Calculated properties

Q: What does HSE06 + SOC give for holes in rubidium arsenide (space group P63/mmc)?
A: The Seebeck coefficient (1e+18 cm⁻³ doping, 300 K) is 704 uV/K, the Seebeck coefficient (1e+19 cm⁻³ doping, 300 K) is 510 uV/K, the Seebeck coefficient (1e+20 cm⁻³ doping, 300 K) is 314 uV/K and the Seebeck coefficient (1e+21 cm⁻³ doping, 300 K) is 134 uV/K.

Task: estimate the r2SCAN+rVV10 result for RbTbZnTe3 (space group Cmcm) (at 300 K).
Answer: size of cubic forces relative to harmonic forces in per cent for classical thermal motion 22, percentage contribution of four-phonon processes to the scattering of heat-carrying phonons 12 and off-diagonal contribution to lattice thermal conductivity in percent 8

Task: estimate the r2SCAN + SOC result for holes in Mg2CdSeS2 (space group Cmc21).
Answer: Seebeck coefficient (1e+18 cm⁻³ doping, 300 K) 620 uV/K, Seebeck coefficient (1e+19 cm⁻³ doping, 300 K) 422 uV/K, Seebeck coefficient (1e+20 cm⁻³ doping, 300 K) 231 uV/K and Seebeck coefficient (1e+21 cm⁻³ doping, 300 K) 83 uV/K

Q: What does r2SCAN + SOC give for electrons in LaInOSe2 (space group P4/nmm) (remark: The undoped crystal's own electrons and holes change the coefficient by 10 μV/K or more up to 10¹⁸ per cm³ at 900 K, and the second set's often at heavier doping and lower temperature too. Those values hang on the gap, and on giving electrons and holes the same relaxation time. r2SCAN usually makes a gap too narrow. HSE06 gives these bands a gap of 1.59 eV)?
A: The maximum power factor divided by relaxation time at 300 K is 6.2 ×10¹⁰ W/(m K² s), the maximum power factor divided by relaxation time at 600 K is 21 ×10¹⁰ W/(m K² s) and the maximum power factor divided by relaxation time at 900 K is 42 ×10¹⁰ W/(m K² s).